formula & space group & functional & result \\
\hline
calcium ferrite-type strontium scandate & - & harmonic phonons in HSE06 (as a correction to r²SCAN's) & average phonon frequency (HSE06) 334 cm-1; zero-point vibrational energy calculated with HSE06 62.2 meV/atom; HSE06-calculated lowest vibrational frequency among modes that double the unit cell (negative for an unstable mode) 60 cm-1; highest phonon wavenumber from the HSE06 hybrid functional 672 cm-1; rms vibrational amplitude of oxygen along a single axis at 0 K with the HSE06 hybrid functional 0.0542 Å; ⟨F⟩_O (HSE06) 167 N/m \\
Ca4Nb2O9 & P-3c1 & harmonic phonons in HSE06 (as a correction to r²SCAN's) & average phonon frequency (HSE06) 347 cm-1; zero-point vibrational energy calculated with HSE06 64.6 meV/atom; HSE06-calculated lowest vibrational frequency among modes that double the unit cell (negative for an unstable mode) 38 cm-1; highest phonon wavenumber from the HSE06 hybrid functional 781 cm-1; rms vibrational amplitude of oxygen along a single axis at 0 K with the HSE06 hybrid functional 0.0568 Å; ⟨F⟩_O (HSE06) 195 N/m \\
PbTiB2O6 & R-3 & harmonic phonons in HSE06 (as a correction to r²SCAN's) & average phonon frequency (HSE06) 507 cm-1; zero-point vibrational energy calculated with HSE06 94.2 meV/atom; HSE06-calculated lowest vibrational frequency among modes that double the unit cell (negative for an unstable mode) 38 cm-1; phonon ω_max (HSE06) 1395 cm-1 \\
orthorhombic lanthanum indate & Pnma & harmonic phonons in HSE06 (as a correction to r²SCAN's) & average phonon frequency (HSE06) 286 cm-1; zero-point vibrational energy calculated with HSE06 53.1 meV/atom; HSE06-calculated lowest vibrational frequency among modes that double the unit cell (negative for an unstable mode) 57 cm-1; highest phonon wavenumber from the HSE06 hybrid functional 618 cm-1; rms vibrational amplitude of oxygen along a single axis at 0 K with the HSE06 hybrid functional 0.0594 Å; ⟨F⟩_O (HSE06) 149 N/m \\
ScAlO3 perovskite & Pnma & harmonic phonons in HSE06 (as a correction to r²SCAN's) & average phonon frequency (HSE06) 436.5 cm-1; zero-point vibrational energy calculated with HSE06 81.2 meV/atom; HSE06-calculated lowest vibrational frequency among modes that double the unit cell (negative for an unstable mode) 119 cm-1; phonon ω_max (HSE06) 813 cm-1 \\
spinel zinc gallate & Fd-3m & harmonic phonons in HSE06 (as a correction to r²SCAN's) & average phonon frequency (HSE06) 373.4 cm-1; zero-point vibrational energy calculated with HSE06 69.4 meV/atom; HSE06-calculated lowest vibrational frequency among modes that double the unit cell (negative for an unstable mode) 94 cm-1; phonon ω_max (HSE06) 716 cm-1 \\
orthorhombic ZnSiN2 & Pna21 & harmonic phonons in HSE06 (as a correction to r²SCAN's) & average phonon frequency (HSE06) 504.6 cm-1; zero-point vibrational energy calculated with HSE06 93.8 meV/atom; HSE06-calculated lowest vibrational frequency among modes that double the unit cell (negative for an unstable mode) 119 cm-1; phonon ω_max (HSE06) 1030 cm-1 \\
delafossite copper gallium oxide & R-3m & harmonic phonons in HSE06 (as a correction to r²SCAN's) & average phonon frequency (HSE06) 349.4 cm-1; zero-point vibrational energy calculated with HSE06 65.0 meV/atom; HSE06-calculated lowest vibrational frequency among modes that double the unit cell (negative for an unstable mode) 51 cm-1; phonon ω_max (HSE06) 771 cm-1 \\
MoO3 (molybdenum trioxide) & Pbcn & harmonic phonons in HSE06 (as a correction to r²SCAN's) & average phonon frequency (HSE06) 414 cm-1; zero-point vibrational energy calculated with HSE06 77.0 meV/atom; HSE06-calculated lowest vibrational frequency among modes that double the unit cell (negative for an unstable mode) 29 cm-1; highest phonon wavenumber from the HSE06 hybrid functional 1081 cm-1; ⟨F⟩_O (HSE06) 281 N/m; HSE06 oxygen phonon band center 454 cm-1 \\
Ca2HgZnS4 & I-42m & harmonic phonons in HSE06 (as a correction to r²SCAN's) & average phonon frequency (HSE06) 182 cm-1; zero-point vibrational energy calculated with HSE06 33.8 meV/atom; HSE06-calculated lowest vibrational frequency among modes that double the unit cell (negative for an unstable mode) 25 cm-1; highest phonon wavenumber from the HSE06 hybrid functional 352 cm-1; rms vibrational amplitude of zinc along a single axis at 0 K with the HSE06 hybrid functional 0.0509 Å \\
CuV2O6 (copper metavanadate) & P-1 & harmonic phonons in HSE06 (with PBEsol+U's Born charges) & average phonon frequency (HSE06) 417 cm-1; zero-point vibrational energy calculated with HSE06 77.5 meV/atom; HSE06-calculated lowest vibrational frequency among modes that double the unit cell (negative for an unstable mode) 43 cm-1; highest phonon wavenumber from the HSE06 hybrid functional 1073 cm-1; ⟨F⟩_O (HSE06) 277 N/m; HSE06 oxygen phonon band center 457 cm-1 \\
chromium vanadate-III & - & harmonic phonons in HSE06 (as a correction to r²SCAN's, with PBEsol+U's Born charges) & average phonon frequency (HSE06) 440 cm-1; zero-point vibrational energy calculated with HSE06 81.8 meV/atom; HSE06-calculated lowest vibrational frequency among modes that double the unit cell (negative for an unstable mode) 99 cm-1; highest phonon wavenumber from the HSE06 hybrid functional 1051 cm-1; rms vibrational amplitude of vanadium along a single axis at 0 K with the HSE06 hybrid functional 0.0357 Å; ⟨F⟩_V (HSE06) 815 N/m \\
Be2SeS & P-4m2 & harmonic phonons in HSE06 (as a correction to r²SCAN's) & average phonon frequency (HSE06) 370 cm-1; zero-point vibrational energy calculated with HSE06 68.8 meV/atom; lowest HSE06 vibrational wavenumber among modes doubling the primitive unit cell (imaginary modes listed as negative) 108.1 cm-1; highest phonon wavenumber from the HSE06 hybrid functional 655 cm-1 \\
Na4FeO4 (sodium ferrate(IV)) & P-1 & harmonic phonons in HSE06 (with PBEsol+U's Born charges) & average phonon frequency (HSE06) 288 cm-1; zero-point vibrational energy calculated with HSE06 53.6 meV/atom; HSE06-calculated lowest vibrational frequency among modes that double the unit cell (negative for an unstable mode) 52 cm-1; highest phonon wavenumber from the HSE06 hybrid functional 740 cm-1; ⟨F⟩_Fe (HSE06) 488.2 N/m \\
EuTm2O4 & Pnma & harmonic phonons in HSE06 (as a correction to r²SCAN's, with PBEsol+U's Born charges) & average phonon frequency (HSE06) 277 cm-1; zero-point vibrational energy calculated with HSE06 51.5 meV/atom; HSE06-calculated lowest vibrational frequency among modes that double the unit cell (negative for an unstable mode) 36 cm-1; highest phonon wavenumber from the HSE06 hybrid functional 624 cm-1; rms vibrational amplitude of oxygen along a single axis at 0 K with the HSE06 hybrid functional 0.0558 Å; ⟨F⟩_O (HSE06) 153 N/m \\
MgZr(BO3)2 & R-3 & harmonic phonons in HSE06 (as a correction to r²SCAN's) & average phonon frequency (HSE06) 541 cm-1; zero-point vibrational energy calculated with HSE06 100.6 meV/atom; HSE06-calculated lowest vibrational frequency among modes that double the unit cell (negative for an unstable mode) 101 cm-1; phonon ω_max (HSE06) 1416 cm-1 \\